Calculated properties

compound, case, method, remark, result
bare wurtzite ZnO(10-10), "reaction H2O → OH* + H* (dissociative adsorption), 1.34 nm² cell", r²SCAN+rVV10, -, H–O interatomic distance for the new bond in the product structure 0.97 Å; O–Zn interatomic distance for the new bond in the product structure 1.96 Å
F_O in amorphous Ga-Zn oxide (Ga:Zn = 1:2), "at an O site originally bonded to Ga at 1.86 Å, Ga at 1.88 Å, Zn at 1.96 Å", HISS, a learned potential made the glass; not checked against measurements; one site in one model; one of its charges may have a lower form, (-/+) level's depth below the conduction band minimum -0.17 eV
"(Zn, W) co-doped monoclinic Hf₀.₅Zr₀.₅O₂ (P21/c) with 3.12% Zn and 3.12% W on the cation sites", "stress-free, one quasi-random Hf15Zr15ZnWO64 cell", LDA, not checked against measurements, total energy relative to the ferroelectric orthorhombic phase (Pca21) -40.6 meV per formula unit
transition state of the gas-phase protolysis Cu(acac)2 + HN(CH3)2 → Cu(N(CH3)2)(acac) + Hacac, "doublet path; Hacac: acetylacetone (enol), acac: acetylacetonate", ωB97X-D3(BJ), -, length of the developing hydrogen–oxygen bond 0.99 Å; Mayer bond order of the forming H-O bond 0.89
Ge(111) with a single hydrogen atom chemisorbed on each first-layer germanium atom, "etch step (*Ge)GeBr3 + HCl(g) → *GeH + GeBr3Cl(g) (HCl breaking the last Ge-Ge back bond), 1.25 nm² cell", rev-vdW-DF2//r²SCAN+rVV10, not checked against measurements, binding energy of the reactant to the surface (negative if bound) -0.25 eV; overall reaction energy (isolated reactants to isolated products) 0.54 eV; E(adsorbed products) − E(separated reactants) 0.18 eV; E_des of the gaseous product 0.36 eV
Si-I, "sodium–carbon defect pair (Naᵢ–C_Si), net spin 0 μB at charge +1 and 1 μB at charge 0", HISS + one-dimensional multiphonon theory with HSE06 coupling, "one charge is never the lowest (negative U); the pair isn't bound at some charges; one vibration describes it poorly; from an extrapolated curve; other routes probably dominate; such values missed their lab check badly, and real capture can be far faster", σn(T = 300 K) for direct multiphonon capture of an electron at a defect of charge +1 2.2e-19 cm²
hexagonal GaN, "silver interstitial defect (Agᵢ), charge +2, spin 1/2, about Cs symmetry, nucleus: Ga with 4 N at 1.88 to 2.03 Å and 1 Ag at 2.53 Å, 4.24 Å from the atom with the most spin, mean of 2 alike", HSE06, the isotropic part lacks core polarization, ⁶⁹Ga principal hyperfine coupling constant (smallest in magnitude) -7.95 MHz; middle principal value of A(⁶⁹Ga) by magnitude -9.78 MHz; ⁶⁹Ga A-tensor eigenvalue of largest magnitude -9.97 MHz
c-BN, "antisite boron on the nitrogen sublattice (B_N), charge +4, C3v symmetry, atom: the defect's B, with 3 N and 3 B as neighbours", RPBE at r²SCAN's lattice, -, Einstein frequency along the stiffest axis (all other atoms fixed) 705 cm-1
zinc blende Al0.67Sc0.33N with P on 4.17% of the anion sites, "stress-free, one quasi-random Al32Sc16P2N46 cell", LDA, not checked against measurements, a-axis lattice constant 4.537 Å
amorphous In-Ga-Zn oxide (In:Ga:Zn = 3:1:1), "O atom (bonded to 3 In; 1.60 Å from the defect) at interstitial H (charge -1; as a hydroxyl; nearest metals Zn at 2.3 Å, In at 2.4 Å, In at 2.5 Å, In at 3.0 Å and In at 3.2 Å)", LAK on r²SCAN geometries, "such values missed their lab check; a learned potential made the glass; it may ionize in a larger cell; metals trap two of the electrons, and in HSE06 such forms are almost never as stable as charge +1", C_Q(¹⁷O) 4.14 MHz
Ru(101̄0) with 4.4×10¹⁴ cm⁻² F adsorbed on the terrace, "etch step *RuF4 + *F → RuF5(g) (the Ru is an adatom, and takes F from the terrace), 0.92 nm² cell", RPBE//r²SCAN+rVV10, not checked against measurements; its electronic state is in doubt; other bonds change too; r2SCAN+rVV10's magnetism here may be an artefact, activation energy Ea 0.90 eV; reverse barrier from the adsorbed products 0.72 eV
"β-phase Si₃N₄(0001) with mixed surface termination, 6.0 NH₂ plus 6.0 NH per nm²", "etch step (*N)2(*NH)SiF + HF(g) → (*N)2SiF2···*NH2 (HF adding across the Si-N back bond (to *NH), with a neighbouring group of the surface as the proton's relay), 1.50 nm² cell", transition-state theory on RPBE//r²SCAN+rVV10, r2SCAN+rVV10 missed its lab check on barriers; a higher saddle may lie on the way; other bonds change too, "log10 of the rate in s⁻¹ at which a free site reacts over the barrier with the gas at 1 Torr, 250 °C -9.2; log10 of the rate in s⁻¹ at which a free site reacts over the barrier with the gas at 1 Torr, 600 °C -4.9; log10 of the unimolecular rate constant in s⁻¹ at 25 °C, adsorbed state to transition state -13.7; log10 of the unimolecular rate constant in s⁻¹ at 250 °C, adsorbed state to transition state -2.7; log10 of the unimolecular rate constant in s⁻¹ at 600 °C, adsorbed state to transition state 3.1"
a-InGaO (In:Ga = 3:1), "O atom (bonded to 4 In at 2.14 to 2.31 Å), defect-free, quenched sample 6", r²SCAN with semicore states, such values missed their lab check; a learned potential made the glass, C_Q(¹⁷O) -3.03 MHz
"MFM capacitor at 0 V (ferroelectric: tetragonal P4mm PbTiO₃ (001), both electrodes: Al (001))", "16 cation planes thick, ending in TiO2 below and PbO above, fcc Al strained to fit the film, abrupt single-domain model, polarized away from the top interface", LDA on r²SCAN+rVV10 geometries, "the same calculation in HSE06 missed its lab check; an electrode reconstructed; sensitive to the k-mesh; carriers spilled into the film in r2SCAN+rVV10, so barriers and fields reflect a pinned band edge, not the interface", electron Schottky barrier height with polarization pointing away from the interface 0.17 eV; n-type Schottky barrier with polarisation pointing towards the interface -0.53 eV; hole Schottky barrier height with polarization pointing away from the interface 1.38 eV; depth of the valence-band maximum below the electrode Fermi level (P toward the interface) 2.08 eV
hexagonal La₂O₃, "titanium substitutional on lanthanum (Ti_La), net spin 1 μB at charge 0 and 0 μB at charge -1, in a metastable form at charge 0", r2SCAN, "the spin is unsure; one vibration describes it poorly; from an extrapolated curve; such barriers missed their lab check, and real ones can be far lower", "non-radiative electron-capture barrier by Marcus theory, starting from charge state 0 0.10 eV"
clean (110) surface of In₀.₅Ga₀.₅As, "surface Ga atom (bonded to 3 As, and to O of the adsorbate; 0.6 Å below the adsorbate-free surface's top heavy atom) beside intact adsorbed MoO2Cl2, coverage 0.69 per nm²", r²SCAN ΔSCF on r²SCAN+rVV10 geometries, "its lab check passed, but had no case like this; the alloy is an ordered stand-in", "Ga 2p3/2 binding energy shift relative to the substrate peak -0.02 eV; Ga 2p3/2 CLS in the initial-state approximation, relative to the substrate peak -0.33 eV; screening component of the substrate-referenced gallium 2p3/2 binding-energy shift 0.31 eV"
amorphous 3:1:2 indium-gallium-zinc oxide, "In atom (with a share of the trapped electrons; neighbours O at 2.08, 2.12, 2.19, 2.20 and 2.34 Å; nearest metal Ga at 3.07 Å; 2.19 Å from the defect) at an O vacancy with one H 4.4 Å away (charge -1; as H on metal; the missing O was bonded to 3 In; the metals nearest to the vacant site are In at 1.5 Å, In at 2.2 Å, Ga at 2.5 Å, In at 2.7 Å and In at 3.5 Å)", r2SCAN, "such values missed their lab check, which had only other elements; a learned potential made the glass; it may ionize in a larger cell; metals trap two of the electrons, and in HSE06 such forms are almost never as stable as charge +1; includes a lasting rearrangement of the glass", ¹¹⁵In NQCC (C_Q) -282 MHz; EFG tensor asymmetry 0.42
hydroxylated (101) face of α-cristobalite SiO₂ with 4.9 OH nm⁻² present as single silanols, "band of the bend of OH bonded to Si (mixed with the Si-O stretch of OH bonded to Si; the lower in wavenumber of 2 such; one mode per cell) at the reacting site before the step Hf-O-H* + AlMe3 → Hf-O-AlMe2* + CH4 (earlier: HfCl4 binds at O-H and loses Cl as HCl, then H2O replaces the grafted group's Cl with OH, releasing HCl (three times)), 1.6 nm² cell", r²SCAN+rVV10, not checked against measurements, surface-normal component of the infrared intensity per cell 5.1 km/mol
gas-phase dissociation Rh(NMe2)⁺ → Rh + NMe2⁺ (rearranged), -, ωB97M-V//ωB97X-D3(BJ), not checked against measurements; a ground state's spin is unsure; an atom's spin-orbit lowering may be too small, dissociation energy at 0 K 1.32 eV
the first transition state in the aqueous cleavage of the Si-Br bond of Si(SiH3)3-Br (a cluster model of silicon after a halogen's etch) by HF, "3 further explicit waters, etchant at 1 mol/L, associative path; at this point: Si-F forms and 2 H transfers", ωB97M-V/SMD//B3LYP-D4, -, Si-F WBO (bond being formed) 0.13
reaction ScCp2Cl* → Sc(cyclo[CCHCHCHCH])CpCl* + H* on Al/Sc-terminated Al3Sc(111) precovered with 6.9 CH3 per nm², 2.03 nm² cell, optB88-vdW//rev-vdW-DF2, "the same calculation in rev-vdW-DF2 missed its lab check on clean surfaces' barriers; the barrier may be far too high, as the path may not begin at the reactant's lowest pose; the surface itself rearranges; the layer rearranges into a higher form than its reference, and a lower one may exist; it binds differently on the clean surface", "coverage-induced shift of the transition-state energy from its clean-surface value, both relative to the gas phase 1.68 eV"
reaction Ti(CH₃)* + H* → Ti* + CH₄* on Si/Ti-terminated Ti₅Si₃(0001), -, harmonic transition-state theory on optB88-vdW//rev-vdW-DF2, "the same calculation in rev-vdW-DF2 missed its lab check on barriers; the program warned about an electronic state; the saddle is only one stage's, and another may be higher; DFT didn't follow the whole path", "log10(kf/s⁻¹) at 200 °C, per site at unit coverages -4.5; log10(kf/s⁻¹) at 300 °C, per site at unit coverages -1.4; log10(kf/s⁻¹) at 400 °C, per site at unit coverages 0.8; log10 of the reverse rate constant in s⁻¹ at 300 °C, per site at unit coverages 9.5"
4-atom Sn cluster on TiN(111) capped by 1 ML NH occupying the N sites of the following layer, "lowest form found, unreacted with the surface", RPBE, the same calculation in r2SCAN+rVV10 missed its lab check; a lower flat form between the capping groups may have been missed; includes a change of depth between the clusters; an idealized termination, energy to split into supported clusters of 2 and 2 atoms 2.75 eV
BHBr₂ + H₂ → BH₂Br + HBr (gas-phase protonolysis), -, transition-state theory with Eckart tunneling on r²SCAN-D4//ωB97X-D3(BJ), the same calculation in ωB97M-V missed its lab check on rates, log10(k∞/cm³ molecule⁻¹ s⁻¹) at 100 °C -26.5; log10(k∞/cm³ molecule⁻¹ s⁻¹) at 200 °C -23.3; log10(k∞/cm³ molecule⁻¹ s⁻¹) at 300 °C -21.3; log10(k∞/cm³ molecule⁻¹ s⁻¹) at 400 °C -19.8